First-principles data

orthorhombic Al<sub>2</sub>Ba<sub>2</sub>GeSi (Imm2, no. 44) by GGA-PBEsol -> line resistivity at 8 nm linewidth and 300 K (square cross-section) 87.3 micro-ohm cm
tetragonal Ni<sub>2</sub>ScSi<sub>2</sub> (I4/mmm, no. 139) by anisotropic Eliashberg theory in PBEsol -> critical temperature within the anisotropic Migdal–Eliashberg formalism 0.2 K